r2SCAN+rVV10 predicts that Pt₂SnTe₃ (No. 164) has a formation energy of -0.4 eV atom⁻¹.

r2SCAN+rVV10 gives CaIn2Te4 (R-3m) (no spin) a formation energy of -0.8 eV atom⁻¹.

r²SCAN gives Hf₄ZrN₄ (No. 12) a formation energy of -1.7 eV atom⁻¹.

r²SCAN predicts that Ca₆Ag₂Hg (No. 71) has a formation energy of -0.3 eV atom⁻¹.

r²SCAN gives LiAlTiO₄ (No. 74) a formation energy of -3.1 eV atom⁻¹.

r2SCAN+rVV10 gives Ag₃In₂(PO₄)₃ (No. 15) a formation energy of -1.9 eV atom⁻¹.

r²SCAN gives wurtzite-derived MgGeN₂ a formation energy of -0.7 eV atom⁻¹.

HSE06+D3 predicts that CuAuInGaTe₄ (No. 82) has a formation energy of -0.3 eV atom⁻¹.

r2SCANh predicts that LuTi₈Nb₈Sb₇O₄₈ (No. 1) has a formation energy of -2.7 eV atom⁻¹.

r²SCAN gives NaGdGa₄ (No. 187) a formation energy of -0.5 eV atom⁻¹.

r²SCAN gives Er2Pd5Au5 (C2/m) a formation energy of -0.7 eV atom⁻¹.

LDA gives bcc Mo a formation energy of 0.0 eV atom⁻¹.

r2SCAN+rVV10 predicts that Tl₂ZnTe₂ (No. 15) has a formation energy of -0.4 eV atom⁻¹.

HSE predicts that Bi2MnScO6 (C2/c) has a formation energy of -1.9 eV atom⁻¹.

r2SCAN+rVV10 predicts that AgHgS (No. 12) has a formation energy of -0.1 eV atom⁻¹.

r²SCAN predicts that Ca₂NiRh₃ (No. 166) has a formation energy of -0.4 eV atom⁻¹.